First-principles data

## NbC (niobium(IV) carbide) (Fm-3m, no. 225), Rh interstitial
DFT-r2SCAN results
remark: not checked against measurements
solution energy (against bulk Rh): 6.91 eV

## TaB2 (tantalum diboride) (P6/mmm, no. 191), W interstitial
DFT-r2SCAN results
remark: not checked against measurements; the ideal crystal is unstable in this method; it pushes an atom of B off its site
solution energy (against bulk W): 10.25 eV

## amorphous Ru70Ta30 with one added Pd atom, relaxed from the largest voids, mean over sites
PBEsol on r2SCAN geometries results
remark: not checked against measurements; a learned potential made the glass
solution energy (against bulk Pd): 0.10 eV

## an extra Ti atom in amorphous In2O3, charge +4, Fermi level at mid-gap, mean over cells' lowest sites
r2SCAN+rVV10 on r2SCAN geometries results
remark: not checked against measurements; a learned potential made the glass
solution energy (against bulk Ti): -9.80 eV
solution energy (against a free Ti atom): -14.67 eV

## Mo2C (molybdenum hemicarbide) (Pbcn, no. 60), Cl interstitial, most stable site, Cl next to 6 Mo and 3 C, host C displaced off the lattice sites, Cl taken from Cl2 gas
r2SCAN+rVV10 on rescaled r2SCAN geometries results
remark: not checked against measurements; the lowest interstitial has a host atom off its site, which may take a high barrier to reach; in the undisturbed crystal it would dissolve less, bind to vacancies more strongly and perhaps move faster
solution energy (without zero-point energy): 4.72 eV
solution energy (with zero-point energy from r2SCAN): 4.77 eV

## an extra Ir atom in amorphous sp²-bonded BN, charge 0, mean over cells' lowest sites
DFT-r2SCAN results
remark: not checked against measurements; the glass is a bond-switching model; the guest binds to a flaw of the glass in some cells; the glass settled further in some cells
solution energy (against bulk Ir): 2.35 eV
solution energy (against a free Ir atom): -4.76 eV

## amorphous SiO2 structure of typical density obtained via bond-switching moves, one HCl molecule, at one cell's lowest site, centred 3.19 Å from the nearest atom of the undisturbed glass, closest contact H to O 1.95 Å
r2SCAN on r2SCAN+rVV10 geometries results
remark: not checked against measurements; the glass is a bond-switching model
solution energy (from the free gas, negative if bound): -0.20 eV

## Ti2AlC (P63/mmc), La on Ti's site
optB86b-vdW on r2SCAN geometries results
remark: not checked against measurements
solution energy (against bulk La and bulk Ti): 2.81 eV

## NbAl3 (niobium trialuminide) (I4/mmm, no. 139), Zn atom occupying an Al lattice site, the lowest of the inequivalent sites
RPBE on r2SCAN geometries results
remark: not checked against measurements
solution energy (against bulk Zn and bulk Al): 0.36 eV

## Ti2AlN (P63/mmc), F trapped at a vacancy of Al, F next to 3 Ti, including the vacancy's formation, F taken from F2 gas, removed Al referred to the pure element
DFT-r2SCAN results
remark: not checked against measurements
solution energy (without zero-point energy): -1.41 eV
solution energy (with zero-point energy): -1.37 eV

## Re (rhenium) (P63/mmc, no. 194), substitutional Os impurity
RPBE on r2SCAN geometries results
remark: not checked against measurements
solution energy (against bulk Os): -0.24 eV

## N3Nb4 (I4/mmm, no. 139), Pd interstitial
DFT-r2SCAN results
remark: not checked against measurements
solution energy (against bulk Pd): 4.05 eV

## Ti3SiC2 (titanium carbosilicide) (P63/mmc, no. 194), Bi atom occupying a Ti lattice site, the lowest of the inequivalent sites
optB86b-vdW on r2SCAN geometries results
remark: not checked against measurements
solution energy (against bulk Bi and bulk Ti): 6.18 eV

## ZrB2 (zirconium boride) (P6/mmm, no. 191), O interstitial, most stable site, O taken from H2O with release of H2
PBEsol on rescaled r2SCAN geometries results
remark: not checked against measurements
solution energy (without zero-point energy): 4.00 eV
solution energy (with zero-point energy from r2SCAN): 3.83 eV

## NbB2 (niobium diboride) (P6/mmm, no. 191), Ag atom occupying a B lattice site
RPBE on r2SCAN geometries results
remark: not checked against measurements
solution energy (against bulk Ag and bulk B): 4.83 eV

## amorphous Ta50Si20N30 with one added La atom, relaxed from the largest voids, mean over sites
DFT-r2SCAN results
remark: not checked against measurements; a learned potential made the glass; an estimate, as the glass settled further at some sites
solution energy (against bulk La): 0.88 eV